Computed values

scalar-relativistic r2SCAN gives the boron–palladium neutral-atom pair in isolation (lowest-lying state found, taken as positive with the positive pole at Pd) a dipole moment (0.9 Å apart) of -0.44 D, a dipole moment (1 Å apart) of -0.27 D, a dipole moment (1.1 Å apart) of -0.08 D, a dipole moment (1.2 Å apart) of 0.11 D, a dipole moment (1.3 Å apart) of 0.32 D and a dipole moment (1.4 Å apart) of 0.55 D.

HSE06 on r2SCAN+rVV10 geometries predicts that Ca/Ta co-doped rocksalt AlN with 8.33% Ca and 4.17% Ta on the cation sites (zero stress, one Al$_{42}$Ca$_{4}$Ta$_{2}$N$_{48}$ special quasirandom structure (SQS)) (remark: not checked against measurements) has a highest filled level relative to the wurtzite phase's (aligned at the anions) of 0.26 eV and a lowest empty level relative to the wurtzite phase's (aligned at the anions) of -0.62 eV.

r2SCAN+rVV10 predicts that the reaction AlCH3(g) + H* → AlH(CH3)* (insertion in a surface bond) at a surface Si atom on 4H-polytype SiC(0001) covered by H (0.98 nm² surface cell) has a zero-point correction to the activation barrier (from the adsorbed state) of 0.02 eV, a zero-point correction to the transition-state energy (relative to the separated reactants) of 0.04 eV, a zero-point correction to the adsorption energy before reaction of 0.02 eV and a zero-point correction to the reaction energy (from the separated reactants to the product) of 0.04 eV.

transition-state theory on r2SCAN+rVV10 gives the reaction O-H* + Mo(PhEt)2 → O-Mo(PhEt)(PhEt·H)* (Mo(PhEt)2 = bis(ethylbenzene)molybdenum) at a full inhibitor layer of bis(dimethylamino)dimethylsilane (bound by SiMe2(NMe2)2 + H* → SiC4H12N* + C2H7N; 2.1 per nm²) on amorphous SiO$_{2}$ with 4.1 OH per 100 Å² of surface (1.45 nm² slab cell, gas phase at 10 Pa) (remark: not checked against measurements; one patch of a glass that a learned potential made; the slab has a lower form; with estimated vibrations) a log10 of the prefactor of the reaction from the adsorbed state in s⁻¹ (250 °C) of 12.7 and a log10 of the rate constant of the reaction from the adsorbed state in s⁻¹ (250 °C) of -9.0.

DD-PBE0 on HSE06 geometries predicts that a Nb interstitial defect in elemental silicon (charge +1, spin 1, about C3v symmetry, nucleus: Nb with 10 Si at 2.44 to 2.81 Å, part of the defect and with the most spin) (remark: not checked against measurements; sensitive to the k-mesh) has a quadrupole coupling eQVzz/h of ⁹³Nb of 21.4 MHz.

RPBE//rev-vdW-DF2 gives the reaction RuO(Cp)* → RuO* + (Cp)* on Ru(10-11) (remark: this method puts whole depositions too far uphill) a reaction energy (each species adsorbed separately) of 0.15 eV.

detailed balance with unit sticking on r2SCAN+rVV10//rev-vdW-DF2 predicts that cyclo[C(CH3)CH2CH2CH2CH] adsorbed on Si-terminated ZrSi2(021) (axes c < a < b) (remark: the same calculation in rev-vdW-DF2 missed its lab check on binding energies) has a log10 of the desorption rate constant in s⁻¹ (200 °C) of 5.4, a log10 of the desorption rate constant in s⁻¹ (300 °C) of 7.6 and a log10 of the desorption rate constant in s⁻¹ (400 °C) of 9.1.

harmonic transition-state theory on RPBE//rev-vdW-DF2 predicts that the reaction CHCCH* → CHCC* + H* on N-terminated ε-TaN(10-11) has a log10 of the forward rate constant in s⁻¹ (200 °C) of 6.1, a log10 of the forward rate constant in s⁻¹ (300 °C) of 7.5, a log10 of the forward rate constant in s⁻¹ (400 °C) of 8.5 and a log10 of the backward rate constant in s⁻¹ (300 °C, per site at unit coverages) of 3.9.

r2SCAN+rVV10 gives Mo(C6H6)2 adsorbed on a full inhibitor layer of butanethiol (bound by BuSH → C4H9* + S* + ½ H2; 2.7 per nm²), less one molecule per cell, on clean (110) surface of tungsten (1.48 nm² supercell) (remark: not checked against measurements; a structure isn't fully relaxed; the inhibitors move aside, over an unknown barrier) a molecular adsorption energy (negative if bound) of -2.64 eV.

r2SCAN+rVV10 gives monoclinic (P21/c) HfO2 with La on 12.5% of the cation sites and Ta on 12.5% of the cation sites (stress-free, one quasi-random Hf24La4Ta4O64 cell) (remark: not checked against measurements; the polar phase is strongly distorted) an energy relative to the polar Pca21 phase of 0.3 meV per formula unit.

r2SCAN+rVV10 gives brookite TiO2 with 1 Sn for Ti in 8 formula units (stress-free, space group P1) (remark: not checked against measurements; the brookite cell's phonons weren't tested) a shortest lattice constant of 5.172 Å, a middle lattice constant of 5.476 Å, a longest lattice constant of 9.235 Å, a volume per formula unit of 32.69 Å³ and a largest displacement from an ideal site of 0.11 Å.

r2SCAN+rVV10//rev-vdW-DF2 predicts that RuH(PF$_{3}$)$_{3}$* → Ru(PF$_{3}$)$_{3}$* + H* on the Al-terminated RuAl(100) surface (remark: this method puts whole depositions too far uphill) has a reaction energy (each species adsorbed separately) of -0.30 eV.

RPBE//rev-vdW-DF2 predicts that the reaction SiH2N(CH3)2* → N(CH3)2* + SiH2* on Si/Ti-terminated C54-TiSi2(131) (axes a < b < c) has an activation barrier from the adsorbed reactant of 0.25 eV.

HSE06 (relaxed in HSE06) predicts that the N_O defect in amorphous InGaZnO$_{4}$ with a low mass density of 5.53 g cm⁻³ (O site originally coordinated by Ga (1.88 Å) and three Zn (1.96, 2.03 and 2.12 Å)) (remark: a learned potential made the glass; not checked against measurements, and a related check on crystals missed; one site in one model; includes a lasting rearrangement of the glass) has a transition level below conduction band (+1/0) of 0.33 eV, a transition level below conduction band (0/-1) of 1.15 eV, a transition level above valence band (+1/-1) of 1.68 eV, a transition level above valence band (+1/0) of 2.09 eV and a transition level above valence band (0/-1) of 1.26 eV.

ωB97X-D3(BJ) gives the vapor-phase oxidative addition (OA) step RhCl(CO) + H$_{2}$O → RhH(OH)Cl(CO) a Hirshfeld charge on the Rh in the first reactant of 0.40 e, a O-H distance (reacting bond in the second reactant) of 0.96 Å, a O-H Mayer bond order (reacting bond in the second reactant) of 1.00 and a Hirshfeld charge on the O in the second reactant of -0.33 e.

r2SCAN+rVV10 predicts that wurtzite AlN with Zn on 12.5% of the cation sites and Sn on 12.5% of the cation sites (stress-free, one quasi-random Al36Zn6Sn6N48 cell) has a mean Born effective charge of N (perpendicular to c) of -2.56 e and a mean Born effective charge of N (along c) of -2.71 e.